Compound	Symmetry	System	Functional	Remark	Result
gas-phase reaction VCl3(OEt) → VCl3 + OEt	-	-	a collision-limit estimate on r2SCAN-D4//PBE0-D3(BJ)	not checked against measurements	log10(k∞,max/s⁻¹) at 200 °C -17.8; log10(k∞,max/s⁻¹) at 300 °C -11.2; log10(k∞,max/s⁻¹) at 400 °C -6.7
monoclinic HfO2	No. 14	point defect Si_O, 4e Wyckoff site with mixed coordination by hafnium (3) and oxygen (1), ⟨d⟩ = 2.19 Å over all neighbours	r2SCAN meta-GGA	-	N_unpaired (q = +6) 0.0; N_unpaired (q = +4) 0.0; N_unpaired (q = +2) 0.0; N_unpaired (q = 0) 0.0; N_unpaired (q = -2) 0.0; N_unpaired (q = -3) 1
NbCl5 adsorbed on bare Ge(100), with buckled dimers (p(2×2))	-	coverage 0.78 per nm², intact	ωB97M-V//r2SCAN+rVV10	the same calculation in r2SCAN+rVV10 missed its lab check; partly dissociated, with a bond stretched by over 18%	adsorption energy, negative when adsorption is favourable -2.18 eV
gaseous Mo(dmae)	-	name: (2-dimethylaminoethoxo)molybdenum	ωB97M-V//ωB97X-D3(BJ)	-	energy of the relaxed cation relative to the cation at the neutral geometry -0.39 eV
4H-SiC	-	Al_Si–C_i center, 4H polytype, charge -1, Cs symmetry, local vibrational mode: the highest of 2, mainly a stretch of C-C	r2SCAN meta-GGA	-	fractional contribution to the mode kinetic energy from one C neighbor 1.35 Å from the defect's C 0.49; mode kinetic energy fraction on the defect C 0.49; polar angle θ of the displacement relative to c (defect C) 82 °
bare Ru(0001)	-	reaction [S]* + HfCp(NMe2)3 → NMe2* + [S]Hf(C5H5)(NMe2)2* (HfCp(NMe2)3 = (cyclopentadienyl)tris(dimethylamido)hafnium) at a full inhibitor layer of benzenethiol (bound by PhSH → C6H5* + S* + ½ H2; 1.9 per nm²), 1.57 nm² cell, gas at 10 Pa	transition-state theory on r2SCAN+rVV10	not checked against measurements; from a constrained structure, not a true saddle; with estimated vibrations	Arrhenius activation energy at 250 °C, relative to the adsorbed state 1.76 eV; log10 of the frequency factor for reaction of the adsorbed molecule in s⁻¹ at 250 °C 8.4; log k (base 10, k in s⁻¹) for the surface reaction from the adsorbed state at 250 °C -8.6; log10 kr (reverse reaction, kr in s⁻¹) at 250 °C 2.7; log10 of the forward rate per site in s⁻¹ at 250 °C, ignoring the reverse reaction -15.6
Sb atom adsorbed on the surface of a freestanding 1T-HfSe2 monolayer	-	-	HSE06 hybrid DFT	such sites, shapes and spins missed their lab check	total magnetic moment (spin only) in charge state -1 0.0 μB; shortest Sb–Se interatomic distance at charge -1 2.58 Å; h_Sb above the outer atomic plane (q = -1) 1.16 Å; q_Bader(Sb), charge state -1 -0.01 e
a free-standing (010) film of 4 cation layers cut from polar orthorhombic (Pca21) ZrO2	-	polar axis c, bare	r2SCAN+rVV10	this method missed its lab check	deviation of the cation interplanar spacing d_1,2 from its bulk value (planes indexed from the surface, averaged over the two film surfaces) -3.9 %; deviation of the cation interplanar spacing d_2,3 from its bulk value (planes indexed from the surface, averaged over the two film surfaces) 0.6 %